Crystal & Symmetry & Case & Functional & Remark & Result \\
\hline
SrNi$_2$Ge$_2$(100) & I4/mmm & 8.4 Å thick layer & GGA-PBE & - & average nearest-neighbor distance ⟨d$_{NN}$⟩ 2.489 Å; separation of the film's two opposite outermost atomic planes 6.657 Å; minimum distance between any two atoms 2.306 Å \\
hafnium oxide & P4$_2$/nmc & - & GGA-PBE & doubtful & average nearest-neighbor distance ⟨d$_{NN}$⟩ 2.081 Å; minimum distance between any two atoms 2.081 Å \\
PbSe & - & (110) film, about 9 Å thick, with Sn for the outermost Pb & GGA-PBEsol & - & average nearest-neighbor distance ⟨d$_{NN}$⟩ 2.814 Å; separation of the outermost nuclei along the surface normal 6.243 Å; distance from a substituted site to the nearest host atom in the film 2.786 Å \\
ordered Hf$_{0.5}$Zr$_{0.5}$C(110) & P4/mmm & 4.6 Å thick layer & GGA-PBEsol & - & average nearest-neighbor distance ⟨d$_{NN}$⟩ 2.202 Å; separation of the film's two opposite outermost atomic planes 2.233 Å; minimum distance between any two atoms 2.175 Å \\